DFT results

Formula & Symmetry & Case & Theory & Remark & Magnetic moment [μB per atom] \\
\hline
rhombohedral GaFe$_{3}$O$_{6}$ & R3, no. 146 & -0.5% biaxial strain in the (0001) plane & DFT-LDA & - & 0.50 \\
trigonal Zn$_{5}$FeTe$_{6}$ & P3m1, no. 156 & - & GGA-PBE & - & 0.31 \\
VTaSnS$_{6}$ & - & ultrathin sheet & WC & - & 0.12 \\
VMoS4 & P-6m2 & - & r²SCAN & - & 0.16 \\
Sr2HfRuO6 & P4/mmm & at 2 GPa & GGA-PBE & doubtful & 0.15 \\
hexagonal CoRh & P$\bar{6}$m2, no. 187 & -2.4% biaxial strain in the (10-10) plane & vdW-DF & - & 1.26 \\
monoclinic CrFeAsO$_{5}$ & C2/c, no. 15 & - & PBE+U & - & 0.00 \\
orthorhombic MoNbO$_{5}$ & Amm2, no. 38 & +2.4% biaxial strain in the (001) plane & DFT-LDA & - & 0.05 \\
iron triantimonide skutterudite & - & on the lattice of RhSb3 & GGA-PBEsol & - & 0.25 \\
orthorhombic ZrMnRbF$_{7}$ & Cmcm, no. 63 & - & PBE+U & - & 0.50 \\
TiCrCo4 & F-43m & -0.75% biaxial strain in the (001) plane & GGA-PBEsol & - & 1.10 \\
VWN2 & R-3m & on the lattice of TiWN2 & LAK & - & 0.41 \\
rhombohedral RuV$_{2}$CoO$_{6}$ & R3, no. 146 & +2% biaxial strain in the (0001) plane, other dimensions held & GGA-PBEsol & - & 0.30 \\
orthorhombic AuPdCoFe & Pmmm, no. 47 & - & GGA-PBEsol & - & 1.29 \\
orthorhombic CoFePd$_{2}$ & Pmm2, no. 25 & - & LAK & - & 1.40 \\
cubic FeAgK$_{2}$F$_{6}$ & Fm$\bar{3}$m, no. 225 & - & LDA+U & not the ground state & 0.50 \\